First-principles data

When a Ga atom (with a share of the trapped electrons; neighbours O at 1.84, 1.96 and 2.15 Å; nearest metal In at 2.84 Å; 1.49 Å from the defect) at an O vacancy (charge 0; the missing O was bonded to 1 In and 2 Ga; nearest metals Ga at 1.5 Å, In at 1.9 Å, Ga at 2.4 Å, Ga at 3.3 Å and Ga at 3.7 Å) in amorphous phase of In-Ga-Zn-O with 2:3:1 cation stoichiometry is calculated with LAK ΔSCF on r²SCAN geometries (remark: not checked against measurements; a learned potential made the glass), the core-level Ga 2p binding-energy shift (relative to its element's mean in the defect-free film) is -0.59 eV.

When a substitutional zirconium impurity at the yttrium site (Zr_Y) in bixbyite Y2O3 (charge -1, on the Y site with 6 O at 2.25 to 2.33 Å, atom: Y with 6 O at 2.24 to 2.45 Å, 3.5 Å from the defect) is calculated with HSE06 ΔSCF on r²SCAN geometries (remark: such values missed their lab check, which had only other elements), the core-level Y 3d binding-energy shift (relative to the same site in the perfect crystal) is -1.07 eV and the core-level Y 3d binding-energy shift (relative to the mean over Y's sites in the perfect crystal) is -1.09 eV.

When a hydrogen–yttrium defect pair (H_i–Y_Hf) in ordered Hf0.5Zr0.5O2 (Pc) (an ordered alloy, in its lowest form at each charge) is calculated with DD-r²SCAN (remark: not checked against measurements), the relaxation volume (charge 0) is 8.0 Å³, the slope of the formation energy with tensile biaxial strain in the (001) plane (charge 0) is -146 meV/% and the slope of the formation energy with tensile strain under uniaxial stress along [100] (charge 0) is -43 meV/%.

When an In atom (with a share of the trapped electrons; neighbours O at 2.12, 2.19, 2.21, 2.27 and 2.34 Å; nearest metal In at 2.93 Å; 2.08 Å from the defect) at an O vacancy (charge 0; the missing O was bonded to 3 In and 1 Zn; nearest metals In at 2.0 Å, In at 2.1 Å, Zn at 2.5 Å, In at 2.7 Å and Zn at 2.9 Å) in amorphous phase of In-Ga-Zn-O with 3:1:1 cation stoichiometry is calculated with LAK on r²SCAN geometries (remark: such values missed their lab check, which had only other elements; a learned potential made the glass; it may ionize in a larger cell), the quadrupole coupling C_Q of ¹¹⁵In is -151 MHz and the field-gradient asymmetry η is 0.11.

We ran r²SCAN + Kubo-Greenwood on PBEsol geometries on randomly placed S atoms on W sites in W (Im-3m) (12.0 per 100 lattice sites, atoms at rest, averaged over directions) (remark: spin-orbit coupling, which is left out, would probably raise it; not fully relaxed) and found that its residual resistivity is 108 μΩ cm and its residual resistivity per defect concentration is 9.0 μΩ cm per % of sites.

When the reaction SiH3Cl* → SiH2Cl* + H* on Si-terminated IrSi(011) (axes b < a < c) precovered with 4.4 PF3 per nm² (1.57 nm² cell) is calculated with optB88-vdW//rev-vdW-DF2 (remark: the same calculation in rev-vdW-DF2 missed its lab check on clean surfaces' barriers; any barrier to entering the layer is left out), the energy of the transition state relative to the gas-phase reactant is -0.10 eV.

When a vacancy–magnesium defect pair (V_N–Mg_B) in h-BN (at the measured lattice, charge 0) is calculated with r2SCAN (remark: such values missed their lab check), the initial-state N 1s binding-energy shift from the perfect crystal (mean over 2 atoms 2.2 Å from the defect's centre) is -2.30 eV, the initial-state N 1s binding-energy shift from the perfect crystal (mean over 2 atoms 2.5 Å from the defect's centre) is 0.43 eV, the initial-state N 1s binding-energy shift from the perfect crystal (one atom 2.9 Å from the defect's centre) is 0.93 eV and the initial-state N 1s binding-energy shift from the perfect crystal (mean over 2 atoms 3.1 Å from the defect's centre) is 0.33 eV.

We ran r²SCAN+rVV10 on sphalerite-type GaN with Li and Nb occupying 16.7% and 16.7% of the cation sublattice, respectively (stress-free, one quasi-random Ga32Li8Nb8N48 cell) (remark: not checked against measurements) and found that its energy relative to the wurtzite phase is -19.4 meV per formula unit.

We ran ωB97X-D3(BJ) on the transition state of the gas-phase protolysis Ni(CH2CHCH2)Cp + CH3CH2OH → Ni(CH2CHCH2)(CH3CH2O) + CpH (singlet path) and found that its Ni-C distance (breaking bond) is 2.23 Å, its Ni-C Mayer bond order (breaking bond) is 0.77, its H-O distance (breaking bond) is 1.39 Å, its H-O Mayer bond order (breaking bond) is 0.26, its Ni-O distance (forming bond) is 1.88 Å and its Ni-O Mayer bond order (forming bond) is 0.56.

We ran HSE06 ΔSCF on HSE06+D3(BJ) geometries on an O atom (bonded to 4 Hf at 2.11 to 2.34 Å; 2.4 Å from the defect's centre; 4.7 Å into the amorphous HfO2 from the interface) at an O vacancy (charge +2; 5.2 Å into the amorphous HfO2 from the interface) in a stack of non-crystalline HfO2 on top of a single WS2 monolayer (remark: atoms' shifts narrowly missed their lab check; one small model of the interface; includes a wider rearrangement of the stack) and found that its core-level O 1s binding-energy shift (relative to the same atom without the defect) is 0.98 eV.

When an O atom (bonded to 1 Ga and 3 Zn; to 1 Ga and 2 Zn without the defect; 3.26 Å from the defect) at an O vacancy holding two H (charge +2; as one H on metal and a hydroxyl; the missing O was bonded to 4 Zn; nearest metals Zn at 1.8 Å, Zn at 2.1 Å, Zn at 2.7 Å, Zn at 2.9 Å and Ga at 3.5 Å) in amorphous phase of In-Ga-Zn-O with 1:3:6 cation stoichiometry is calculated with r2SCAN (remark: such values missed their lab check; a learned potential made the glass), the quadrupole coupling C_Q of ¹⁷O is 2.67 MHz and the field-gradient asymmetry η is 0.86.

We ran detailed balance with unit sticking on RPBE//rev-vdW-DF2 on Al(N(CH3)2)3/NiAl(100) (Al-terminated) (remark: the same calculation in rev-vdW-DF2 missed its lab check on binding energies) and found that its log10 of the desorption rate constant in s⁻¹ (200 °C) is 1.5, its log10 of the desorption rate constant in s⁻¹ (300 °C) is 4.6 and its log10 of the desorption rate constant in s⁻¹ (400 °C) is 6.7.

We ran HSE06 ΔSCF on r²SCAN geometries on an yttrium–carbon defect pair (Y_Hf–C_O) in monoclinic HfO2 (charge +3, on the O site with 3 Hf at 2.04 to 2.14 Å, atom: Y with 6 O at 2.15 to 2.35 Å and 1 C at 2.70 Å, part of the defect) (remark: such values missed their lab check, which had only other elements) and found that its core-level Y 3d binding-energy shift (relative to Y on Hf's site at charge -1) is 1.49 eV.

We ran HSE06-D3(BJ)//r²SCAN+rVV10 on the reaction PCl3(g) → PCl2* + Cl* (dissociative adsorption) at the two atoms of one dimer (bare Ge and bare Ge) on H/Ge(001)-(2×1), H-covered everywhere but the reaction site (2.56 nm² cell) (remark: not checked against measurements) and found that its adsorption energy before reaction (negative if bound) is -1.06 eV and its reaction energy (from the separated reactants to the product) is -2.54 eV.

We ran rev-vdW-DF2 on an ordered monolayer of the phosphonic acid C8H19O3P (R-PO(OH)2 → RPO3H* + H*, R = octyl, H* on a surface anion) on bare (110) surface of RuO2 (2.55 molecules per nm², 1 per cell) (remark: not checked against measurements; r2SCAN+rVV10's magnetism here may be an artefact; without spin, though the layer may be magnetic) and found that its reaction energy per molecule (from the uncoated surface and the gas, negative if favourable) is -4.11 eV and its reaction energy per area (from the uncoated surface and the gas, negative if favourable) is -10.5 eV/nm².

When antisite arsenic on the boron sublattice (As_B) in cubic BAs (F-43m) (net spin 1 μB at charge +1 and 0 μB at charge 0) is calculated with r2SCAN (remark: such values missed their lab check), the emission width at 0 K (electron capture at charge +1) is 0.09 eV and the emission width at 0 K (hole capture at charge 0) is 0.10 eV.

When the band of the rock of CH3 bonded to Si (the lower in wavenumber of 2 such; one mode per cell) at the reacting site after the step O-H* + SiMe2(NMe2)2 → O-SiMe2(NMe2)* + HNMe2 on alpha-cristobalite SiO2 (101) surface carrying 4.9 × 10¹⁴ single silanols/cm² (1.6 nm² cell) is calculated with PBEsol (remark: not checked against measurements; the product may have lower forms; rough, from few k-points), the infrared intensity (per cell, summed over both in-plane directions) is 17 km/mol.

When one He atom captured by the Al monovacancy in cubic Sc-Al compound ScAl (Pm-3m) is calculated with RPBE on rescaled r²SCAN geometries (remark: not checked against measurements), the log10 of the vacancies per host atom needed to trap half of the He (100 °C) is -21.3, the log10 of the vacancies per host atom needed to trap half of the He (400 °C) is -12.1 and the log10 of the vacancies per host atom needed to trap half of the He (800 °C) is -7.8.

We ran binary-encounter-Bethe (BEB) theory on Hartree-Fock orbitals with an ωB97M-V threshold on gaseous ZnEt(tBu) (name: (tert-butyl)(ethyl)zinc) (remark: this method missed its lab check) and found that its peak total electron-impact ionization cross section is 19.4 Å².

When a surface O atom (bonded to In, and to Sn of the adsorbate; accepting an H bond from O; 0.7 Å above the adsorbate-free surface's top heavy atom) beside the adsorbed product of the step O-H* + Sn(NMe2)4 → O-Sn(NMe2)3* + HNMe2 on hydroxylated bixbyite In2O3(111) surface with 3.4 bridging OH groups per nm² (coverage 0.56 per nm²) is calculated with r²SCAN on r²SCAN+rVV10 geometries (remark: the product may have lower forms), the Bader charge of O (ground state) is -1.24 e and the Bader charge of O (with the core hole, counting its charge) is -0.76 e.

We ran optB88-vdW//rev-vdW-DF2 on the reaction Si2Cl6* → 2 SiCl3* on Si-terminated C54-TiSi2(111) precovered with 3.3 (Cp) per nm² (1.82 nm² cell) (remark: the same calculation in rev-vdW-DF2 missed its lab check on clean surfaces' barriers; only an estimate, as no saddle converged) and found that its activation barrier from the adsorbed reactant is 2.21 eV and its energy of the transition state relative to the gas-phase reactant is 1.40 eV.

When migration of the sodium interstitial in cubic NiSi2 (nickel silicide) (Fm-3m) is calculated with optB86b-vdW on r²SCAN geometries (remark: not checked against measurements), the migration barrier (in all three dimensions) is 2.14 eV and the solution energy at the highest saddle (against bulk Na) is 5.13 eV.

We ran r2SCAN on an interfacial O-vacancy–2H complex at the Al2O3/GaAs(001) interface with Ga termination (0.1 Å into the amorphous Al2O3 from interface 1, the upper cation-terminated (001) face of GaAs against Al2O3) (remark: one site in one model; includes a wider rearrangement of the stack; not checked against measurements) and found that its binding energy (positive if bound) relative to 2 free H atoms (charge +1 before and after) is 3.76 eV, its binding energy (positive if bound) relative to 2 free H atoms (charge 0 before and after) is 4.73 eV and its binding energy (positive if bound) relative to 2 free H atoms (charge -2 before and after) is 5.38 eV.

When silicon on the phosphorus sublattice at the P-core Lomer dislocation in cubic InP (indium phosphide) (F-43m) (Burgers vector 1/2⟨110⟩, line along ⟨110⟩, glide plane (001), core structure: 5/7 ring, one defect per 16.7 Å of line) is calculated with r2SCAN (remark: not checked against measurements; the crystal between the cell's cores is strongly sheared), the transition level above the bulk valence band (0/-1, in the bulk) is 0.08 eV.

We ran r²SCAN with semicore states on an O atom (bonded to 1 Ga and 3 Zn at 1.82 to 2.11 Å) in amorphous gallium-zinc oxide (1:5 Ga:Zn) (defect-free, quenched sample 6) (remark: such values missed their lab check; a learned potential made the glass) and found that its quadrupole coupling C_Q of ¹⁷O is 2.48 MHz.

We ran r²SCAN+rVV10 on the reaction O-H* + O-AlMeCl* → (O)2AlCl* + CH4 (later ligand exchange; following O-H* + AlMe2Cl → O-AlMeCl* + CH4; the grafted Al is bonded to one O and one OH of the surface) on hydroxylated hexagonal La2O3(0001), with 10.0 OH per nm² (1.20 nm² cell) and found that its Bader charge of the reacting O atom at the transition state is -1.48 e, its Bader charge of the reacting H atom at the transition state is 0.37 e, its Bader charge of the reacting Al atom at the transition state is 2.51 e and its Bader charge of the reacting C atom at the transition state is -0.56 e.

When aluminum and niobium co-doped tetragonal-phase HfO2 (P42/nmc), at 6.25% and 6.25% of cation sites, respectively (clamped to the polar phase's (001) plane at 0% biaxial strain, in its own lowest orientation, one quasi-random Hf28Al2Nb2O64 cell) is calculated with r2SCAN (remark: the same calculation in r2SCAN+rVV10 missed its lab check; the tetragonal cell is distorted, and is tetragonal only on average), the energy relative to the polar Pca21 film is 24.9 meV per formula unit.

We ran r2SCAN on an In atom (bonded to 5 O and 1 H; to 5 O without the defect; 1.96 Å from the defect) at an O vacancy holding two H (charge +2; as one H on metal and a hydroxyl; the missing O was bonded to 3 In and 1 Ga; nearest metals Ga at 2.0 Å, In at 2.1 Å, In at 2.2 Å, In at 2.4 Å and In at 3.6 Å) in amorphous In-Ga oxide (In:Ga = 3:1) (remark: not checked against measurements; a learned potential made the glass; without the cell's charged background, about 0.2 eV higher per unit of positive charge; with the core hole its sign may differ) and found that its initial-state In 1s binding-energy shift (relative to its element's mean in the defect-free film) is 0.46 eV and its initial-state In 1s binding-energy shift (relative to the same atom without the defect) is 0.23 eV.

When the reaction Ru(CH3)Cl3* → RuCl3* + CH3* on Al/Ru-terminated RuAl(110) is calculated with harmonic transition-state theory on rev-vdW-DF2 (remark: this method missed its lab check on barriers), the log10 of the forward rate constant in s⁻¹ (200 °C) is 6.2, the log10 of the forward rate constant in s⁻¹ (300 °C) is 7.4, the log10 of the forward rate constant in s⁻¹ (400 °C) is 8.3 and the log10 of the backward rate constant in s⁻¹ (300 °C, per site at unit coverages) is 10.4.

When the reaction Al(CH3)3(g) → Al(CH3)2* + CH3* (dissociative adsorption; Al(CH3)2 goes to the N rest atom and CH3 to the Al adatom) at an adatom and the nearest rest atom (bare Al and bare N) on clean AlN(000-1)-(2×2) surface with Al adatoms (1.00 nm² cell) is calculated with RPBE//r²SCAN+rVV10 (remark: r2SCAN+rVV10 missed its lab check on barriers), the activation barrier (from the adsorbed state) is 0.10 eV and the transition-state energy (relative to the separated reactants) is -1.97 eV.

We ran rev-vdW-DF2 on solid Cu4Ni2(dmae)4(acac)2(OH)2Cl4 (molecular crystal, space group P21/c, 2 formula units per primitive cell) (remark: the crystal's electronic state is unsure) and found that its mean Cu-Cl bond length is 2.251 Å, its mean Ni-O bond length is 2.038 Å, its mean Cu-N bond length is 2.039 Å, its mean Cu-O bond length is 2.071 Å, its mean bridged Cu-Cu distance is 2.912 Å and its shortest intermolecular Cl-H contact is 2.64 Å.

When the ligand-exchange pathway from SiHBr3 + AlH3 to SiH2Br2 + AlH2Br in the gas phase is calculated with transition-state theory with Eckart tunneling on CCSD(T)//ωB97X-D3(BJ) (remark: not checked against measurements; overstated, as the saddle lies below the reactants; its basis overbinds saddles with such heavy atoms, so the barrier is probably too low), the log10 of the rate constant in cm³ molecule⁻¹ s⁻¹ (100 °C, high-pressure limit) is -15.3, the log10 of the rate constant in cm³ molecule⁻¹ s⁻¹ (200 °C, high-pressure limit) is -14.9, the log10 of the rate constant in cm³ molecule⁻¹ s⁻¹ (300 °C, high-pressure limit) is -14.7 and the log10 of the rate constant in cm³ molecule⁻¹ s⁻¹ (400 °C, high-pressure limit) is -14.5.